Computed values

In$_{5}$AlP$_{4}$As$_{2}$ (P3m1), Te-for-As substitution (TeAs) (next to 4 In), 1 out of 8
functional: PET-OMat-S (machine-learned potential)
energy of substitution: 0.07 eV

PbSiC$_{2}$ (P$\bar{4}$m2), Sb-for-Pb substitution (SbPb), 1 out of 8
functional: TPSS
remark: doubtful: it includes the strain energy of another functional's geometry
energy of substitution: -0.33 eV